## AlB2-type ZrB₂, neutral Zr vacancy defect, 24-atom supercell
r2SCAN meta-GGA results
density of states within about 0.4 eV of the Fermi level: 0.175 states/eV per atom

## TiMoCo (Ima2), Ni substituting for Co, 1 in 8
PET-OMat-S (machine-learned potential) results
substitution energy: 0.01 eV

## GaNbS₂Se₂ (Pm), two-dimensional crystal, 2-layer
PBE+D3(BJ) results
calculated band gap: 0.00 eV

## half-Heusler ScPtSb (F-43m)
DFT (PBEsol) results
bulk modulus: 125 GPa

## CaCdSn₂O₆ (R3)
DFT (PBE) results
longitudinal speed of sound in a polycrystal: 5.677 km/s
transverse speed of sound in a polycrystal: 2.903 km/s
elastic Debye temperature: 404.1 K

## WSSe (R3m), two-dimensional crystal, 4-layer
DFT-LDA results
remark: doubtful
electron affinity: 5.78 eV

## ordered Cd₀.₅Zn₀.₅Cl₂ (P2/m), two-dimensional crystal, 3-layer
PBE0@PBE results
calculated smallest direct gap: 5.955 eV

## InSi₂TaO₈ (I-4m2), neutral O vacancy defect (2-fold site), 36-atom cell, μi = μi(pure element)
BLYP results
remark: doubtful: it includes the strain energy of another functional's geometry
formation energy: 5.43 eV

## zinc-blende GeC (F-43m)
CHGNet 0.3.0 (machine-learned potential) results
longitudinal speed of sound in a polycrystal: 6.421 km/s
transverse speed of sound in a polycrystal: 2.102 km/s
elastic Debye temperature: 309.3 K

## Ge4SeS3, sheet
DFT (PBE) results
electron affinity: 3.34 eV

## Tl₂GeCl₃I₃ (R3m)
DFT (PBE) results
calculated band gap: 0.22 eV

## ordered Ta₀.₄Nb₀.₆N (C2), As atom occupying a N lattice site (site 1 of 3), with 20% arsenic
DFT (PBE) results
calculated gap between filled and empty levels: 0.000 eV